Simulation summary

formula  space group  system  method  remark  result
ilmenite-type ZnSiO$_3$  #148  Co-on-Si substitution, substituted fraction x = 1/14  r2SCAN meta-GGA  doubtful: the run may have ended in a false, metastable or unconverged electronic or spin state  length of lattice vector a 4.770 angstrom; cell length c 13.75 angstrom; mean distance between the dopant and its 6 nearest neighbours 1.936 angstrom; lattice volume change on a per-atom basis 0.779 %
Si$_4$CGe$_3$  #156  Sn-on-C substitution, substituted fraction x = 1/4  r2SCAN meta-GGA  -  length of lattice vector a 3.819 angstrom; cell length c 12.46 angstrom; d$_{avg}$ (doped site to nearest atom) 2.506 angstrom; lattice volume change on a per-atom basis 6.367 %
BaPtBi  #194  -  r2SCAN meta-GGA  -  length of lattice vector a 4.709 angstrom; cell length c 9.865 angstrom; density 9.490 g/cc; average nearest-neighbor distance 3.036 angstrom; minimum nearest-neighbour distance 2.719 angstrom
HfPdGa  #190  In-on-Pd substitution (10-fold site), substituted fraction x = 1/12  r2SCAN meta-GGA  -  length of lattice vector a 7.150 angstrom; cell length c 7.016 angstrom; mean distance between the dopant and its 10 nearest neighbours 2.893 angstrom; lattice volume change on a per-atom basis 1.287 %